Calculated properties

Compound  Symmetry  Functional  Result
MgSn2O5  Cmcm  HSE  computed least direct gap 3.76 eV; computed band gap with spin-orbit coupling 3.60 eV; computed least direct gap with spin-orbit coupling 3.77 eV
La6Ru2Pd  C2/m  r²SCAN  wavelength (dip in reflectance) 690 nm; reflectance (dip in reflectance) 48 %
gupeiite (Fe3Si)  -  r²SCAN  bulk modulus 175 GPa
K3Bi2(PO4)3  C2/c  r²SCAN  energy above hull 0.0 meV/atom; cohesive energy 4.83 eV/atom; density 4.79 g/cm³; formation energy with spin-orbit coupling -2.206 eV/atom